A Zn atom (bonded to 5 O; 3.82 Å from the defect) at an O vacancy (charge +2; the missing O was bonded to 3 In and 1 Ga; nearest metals In at 2.2 Å, Ga at 2.4 Å, In at 2.4 Å, In at 2.6 Å and Ga at 3.4 Å) in amorphous InGaZnO4 was studied in HSE06 on r²SCAN geometries (remark: such values missed their lab check; a learned potential made the glass; the sign means little, as η is near 1), where its quadrupole coupling C_Q of ⁶⁷Zn equals -8.7 MHz.